Simulation summary

[r2SCAN] Hf3AuN [#63]: ρλ figure of merit along the worst transport axis = 26.6 ×10⁻¹⁶ Ω m²